First-principles data

A15 Nb3Ge (Pm-3n, #223) (-1.5% (111) biaxial strain) was studied in SG4 (remark: doubtful: the cells may differ in a second way, such as a distortion that only some of them made, so their differences needn't come from the stated change), where its density of states within about 0.2 eV of the Fermi energy equals 1.291 states/eV per atom. Experiment gives unstrained Fe3Ga (Fm-3m) an ordered moment of 1.5 μB (for Fe, 298 K, site A). L12 Fe3Ga (uniaxial strain ε = +2% along [110]) was studied in LDA, where its density of states within about 0.2 eV of the Fermi energy equals 0.601 states/eV per atom, its average band velocity magnitude at EF equals 2.539 10⁵ m/s, its spin polarization near EF equals -11.16 % and its highest spin magnetic moment among all atomic sites equals 2.276 μB.